Calculated properties

r2SCAN+rVV10 predicts that an α-quartz germania(0001) slab (film 9.6 angstroms in thickness) has a theoretical lowest direct band-gap energy E_dir of 3.877 eV. In the lab, bulk GeO2 (hexagonal, quartz type, P3121) shows a band gap of 6.6 eV.